- ThNi4B in P6/mmm, (10-11) face, spin-restricted: DFT-r2SCAN work function Φ 4.0 eV
- PaAg2 in P6/mmm, (11-22) face: r2SCAN+rVV10 work function Φ 3.7 eV
- BaAu11Zn in C2/m, (041) surface: DFT-r2SCAN work function Φ 4.4 eV
- Al5Se8 in F-43m, (100) face: DFT-PBEsol work function Φ 5.7 eV
- ZrFe2SiC in Cmcm, (112) face: DFT-r2SCAN work function Φ 4.3 eV
- Ta5Ni in C2/m, (001) face, spin-restricted: DFT-r2SCAN work function Φ 4.1 eV
- NiGeSb in Pbca, (001) face, spin-restricted: DFT-r2SCAN work function Φ 4.8 eV
- C15 SrIr2, (111) face: DFT-r2SCAN work function Φ 2.4 eV
- Cu4MnTe4 in P-3m1, (0001) surface: r2SCAN+rVV10 work function Φ 5.1 eV
- D019 Fe3Sn in P63/mmc, (0001) surface: DFT-r2SCAN work function Φ 4.5 eV
- Cu4Ag in P4/nmm, (001) face: DFT-r2SCAN work function Φ 4.4 eV
- CaPd5As2 in Immm, (121) surface: DFT-r2SCAN work function Φ 4.5 eV